| compound | case | functional | remark | result |
|---|---|---|---|---|
| SiO2 on Si0.75Ge0.25(110) pseudomorphic to Si | added F atom (bonded to 1 Si at 1.60 Å; 0.5 Å into the amorphous SiO2 from the interface) at a Si dangling bond (backed by three Si, a centre of the Pb family) with added F (charge 0; 0.1 Å into the Si0.75Ge0.25 from the interface) in a stack | HSE06 ΔSCF | atoms' shifts narrowly missed their lab check; one small model of the interface | F 1s line position on the binding-energy scale (Si0.75Ge0.25 VBM at zero, calibrated to one measured line) 684.72 eV |
| Al(CH3CH(CH2)CH3)2(CH2CHCH2) on Al-terminated NiAl(100) | - | optB88-vdW//rev-vdW-DF2 | the same calculation in rev-vdW-DF2 missed its lab check on binding energies | Gibbs adsorption energy within the harmonic approximation at 200 °C and 10 Pa -1.74 eV; Gibbs adsorption energy within the harmonic approximation at 300 °C and 10 Pa -1.42 eV; Gibbs adsorption energy within the harmonic approximation at 400 °C and 10 Pa -1.11 eV |